formula  symmetry  case  functional  remark  RPBE dissociative adsorption energy of O2 (adjacent fragments) [eV]
rhombohedral As1 Cu3 Se1 Te3  R3m, rhombohedral  (0001) facet  RPBE  on the Te3Se side of (0001), next to Cu and Te  -0.76
BaPtSb  P-6m2  (10-11) surface  RPBE  on the Pt side of (10−11), next to Ba, Pt and Sb  -3.94
Cu3Au-type PtCu3  -  (111) facet  RPBE  on (111), next to Cu and Pt  -1.16